LAK on r2SCAN geometries predicts that an O atom (bonded to 3 In and 1 Zn; 3.12 Å from the defect) at interstitial H (charge -1; as a hydroxyl; nearest metals Zn at 2.6 Å, In at 2.7 Å, In at 2.7 Å, In at 2.7 Å and In at 2.9 Å) in amorphous InGaZnO4 generated with a cooling rate of 270 K/ps (remark: such values missed their lab check; a learned potential made the glass; it may ionize in a larger cell; metals trap two of the electrons, and in HSE06 such forms are almost never as stable as charge +1) has a ¹⁷O C_Q of -2.18 MHz. DD-PBE0 predicts that self-trapped holes (a peroxide at charge +2) in amorphous In-Ga-Zn oxide (In:Ga:Zn = 3:1:1) (on atoms within a few Å of an O site at the top of the valence band, originally bonded to Zn at 1.88 Å, Zn at 1.97 Å, In at 2.09 Å, Fermi level at the conduction band minimum, against the perfect film) (remark: a learned potential made the glass; not checked against measurements, and a related check on crystals missed; one site in one model) has a defect formation energy E^f[X^q] for q = +2 of 3.89 eV. binary-encounter-Bethe (BEB) theory on Hartree-Fock orbitals with an ωB97M-V threshold predicts that gaseous CClBr (name: bromochloromethylene) (remark: not checked against measurements) has a 70 eV total electron ionisation (EI) cross-section of 8.67 Å², a 100 eV total electron ionisation (EI) cross-section of 8.28 Å², a 200 eV total electron ionisation (EI) cross-section of 6.38 Å², a 500 eV total electron ionisation (EI) cross-section of 3.64 Å² and a 1000 eV total electron ionisation (EI) cross-section of 2.18 Å². ωB97M-V/SMD//B3LYP-D4 gives the second transition state in the aqueous cleavage of the Ge-Ge bond of Ge(SiH3)2(OH)-GeH3 (a cluster model of SiGe) by HF2⁻ (3 further explicit waters, etchant at 1 mol/L, direct path with no adduct; at this point: Ge-F forms and 2 H transfers) a net atomic charge of the germanium centre from intrinsic atomic orbitals of 0.90 e, an IAO partial charge of the leaving germanium atom of -0.38 e and a WBI of the forming Ge–F bond of 0.16.